We ran HSE06-D3(BJ)//r2SCAN+rVV10 on the reaction O-H* + Mo(NMe2)4 → O-Mo(NMe2)3* + HNMe2 (Mo(NMe2)4 = tetrakis(dimethylamido)molybdenum) at a full inhibitor layer of bis(dimethylamino)dimethylsilane (bound by SiMe2(NMe2)2 + H* → SiC4H12N* + C2H7N; 1.8 per nm²) on a-Al2O3 with a surface OH coverage of 7.2 per nm² (slab cell with a surface area of 1.11 nm²) (remark: not checked against measurements; its electronic state is in doubt; one patch of a glass that a learned potential made; the slab has a lower form) and found that its reaction energy from the separated reactants to the adsorbed products is 0.08 eV.
When the reaction N-H* + SiMe3(NEt2) → N-SiMe3* + HNEt2 (first ligand exchange) on β-Si3N4(0001) terminated with 6.0 NH2 and 6.0 NH groups per nm² (lateral cell area of 1.50 nm²) is calculated with ωB97M-V//r2SCAN+rVV10 (remark: not checked against measurements; the by-product is still bonded), the E(adsorbed products) − E(separated reactants), before desorption is 0.99 eV.
When the reaction CH2C* → CH2* + C* on Ru(0001) is calculated with rev-vdW-DF2 (remark: not checked against measurements), the reaction energy relative to isolated adsorbed species, without coadsorbate interactions is 0.19 eV.
When the elementary step CH3CH2OH* + * → CH3CHOH* + H* on Cu(111) is calculated with rev-vdW-DF2 (remark: not checked against measurements), the reaction energy relative to isolated adsorbed species, without coadsorbate interactions is 0.91 eV.
We ran rev-vdW-DF2 on the reaction Co(tmeda)Cl2* → Co(CH3N(CH2)CH2CH2N(CH3)CH3)Cl2* + H* on Si-terminated CoSi2(111) (tmeda: tetramethylethylenediamine) (remark: this method puts whole depositions too far uphill) and found that its reaction energy relative to isolated adsorbed species, without coadsorbate interactions is -0.38 eV.
When bond scission in CHCCHCHC* to give CHCCH* and CHC* on the N-terminated ε-TaN(10-11) slab is calculated with RPBE//rev-vdW-DF2 (remark: not checked against measurements), the reaction energy relative to isolated adsorbed species, without coadsorbate interactions is -0.15 eV.
We ran rev-vdW-DF2 on the elementary step CCHCCHC* + * → CHCCHC* + C* on Rh(111) (remark: not checked against measurements) and found that its reaction energy relative to isolated adsorbed species, without coadsorbate interactions is -0.06 eV.
We ran rev-vdW-DF2//r2SCAN+rVV10 on the reaction [C2H6N]* + MoO2Cl2 → Cl* + [C2H6N]MoO2Cl at a full inhibitor layer of (dimethylamino)trimethylsilane (bound by SiMe3(NMe2) → SiC3H9* + C2H6N*; 0.8 per nm²) on bare amorphous HfO2 (1.19 nm² cell) (remark: not checked against measurements; in the adsorbed product the ligand only bridges to the surface; one patch of a glass that a learned potential made) and found that its reaction energy from the separated reactants to the adsorbed products is -0.44 eV.
We ran r2SCAN+rVV10 on the reaction Si-H + HBr → Si-Br + H2 of one molecule with one Si-H bond in hydrogenated amorphous SiCN with 39 atomic percent hydrogen (simulated as Si36N22C28H54) (single representative site, d(Si–H) = 1.47 Å, attacked Si coordination: 1 H + 3 N, leaving H coordination: 1 Si) (remark: this method missed its lab check on reaction energies; the glass is a bond-switching model) and found that its reaction energy (relative to the gas-phase molecule and pristine glass, by-product in the gas phase, negative if exothermic) is -0.49 eV.
When Al(CH3CH(CH3)O)I2* → Al(CH3CH(CH3)O)I* + I* on the Al-terminated Al3Ti(110) surface is calculated with RPBE//rev-vdW-DF2 (remark: this method puts whole depositions too far uphill), the reaction energy relative to isolated adsorbed species, without coadsorbate interactions is -0.01 eV.
When the reaction Ir(cod)* → Ir* + cod* on Ir(111) (cod: 1,5-cyclooctadiene) is calculated with rev-vdW-DF2 (remark: this method puts whole depositions too far uphill), the reaction energy relative to isolated adsorbed species, without coadsorbate interactions is 1.39 eV.
When the reaction MoO2Cl2 → MoO2Cl* + Cl* at a full inhibitor layer of thiophene (bound by thiophene → C4H4S*; 2.6 per nm²), less one molecule per cell, on bare molybdenum(110) (slab cell with a surface area of 1.54 nm²) is calculated with r2SCAN+rVV10 (remark: not checked against measurements), the reaction energy from the separated reactants to the adsorbed products is -4.98 eV.
We ran HSE06-D3(BJ)//r2SCAN+rVV10 on the reaction MoO2Br2 → MoO2Br* + Br* (opening one of the surface's Si-Si bonds) on 2×1-reconstructed Si(100) with both atoms of each dimer terminated by one H apiece (slab cell with a surface area of 1.18 nm²) (remark: not checked against measurements) and found that its reaction energy from the separated reactants to the adsorbed products is -0.21 eV.
We ran rev-vdW-DF2 on the reaction SiBr2N(CH3)2* → N(CH3)2* + SiBr2* on Si-terminated ZrSi2(021) (axes c < a < b) (remark: not checked against measurements) and found that its reaction energy relative to isolated adsorbed species, without coadsorbate interactions is -0.62 eV.
We ran rev-vdW-DF2//r2SCAN+rVV10 on the reaction Ru(acac)2(CO)2 → Ru(acac)2(CO)* + CO (Ru(acac)2(CO)2 = bis(acetylacetonato)dicarbonylruthenium) on a-SiO2 with a surface OH coverage of 4.1 per nm² (slab cell with a surface area of 1.45 nm²) (remark: not checked against measurements; one patch of a glass that a learned potential made; the slab has a lower form) and found that its reaction energy from the separated reactants to the adsorbed products is 0.38 eV, its ΔEr for non-interacting reactants going to non-interacting products is 0.59 eV and its E_des of the gaseous product is 0.21 eV.
When the reaction Mo(N(CH3)2)2(NH)* → Mo(N(CH3)2)2N* + H* on Mo/N-terminated β-Mo2N(001) is calculated with rev-vdW-DF2 (remark: this method puts whole depositions too far uphill), the reaction energy relative to isolated adsorbed species, without coadsorbate interactions is -0.49 eV.